| Compound | Symmetry | Case | Theory | Result |
|---|---|---|---|---|
| TlGaSSe | P3m1 | - | MACE-MPA-0+D3(BJ) (machine-learned potential) | frequency of the lowest Γ-point optical mode (negative values denote imaginary frequencies) 17.93 cm-1 |
| Cd2AsI | - | sheet, on the lattice of Cd2AsBr | PBE+D3(BJ) | E_vac − E_CBM 3.8 eV |
| In2GaN3 | P3m1 | - | LDA | volume per atom 14 Å^3/atom |
| CdZn2S2Se | I-4m2 | +2% uniaxial strain along [100] | PBEsol | strain energy per atom 1.783 meV/atom; axial stress under uniaxial loading (tensile positive) 1.399 GPa |